Simulation summary

Crystal & Symmetry & Functional & Remark & Density [g/cm³] \\
\hline
KAlF4 & P4/mbm & r2SCAN & - & 3.03 \\
Y$_{2}$InSn$_{2}$ & P4/mbm & r2SCAN & elastically unstable & 6.53 \\
Sr2ScTeO6 & R-3 & r2SCAN & - & 5.44 \\
Ba$_{2}$TiNbS$_{6}$ & R-3m & r2SCAN & - & 4.34 \\
Co$_{5}$Pd & Cmmm & r2SCAN & - & 9.55 \\
Y$_{2}$Ni$_{3}$PtSi$_{4}$ & P-4m2 & r2SCAN & - & 7.24 \\
LiEu(SO$_{4}$)$_{2}$ & P-4n2 & r2SCAN & - & 3.29 \\
Sr$_{2}$Rh$_{4}$Bi$_{3}$Sb & P-4m2 & r2SCAN & - & 9.38 \\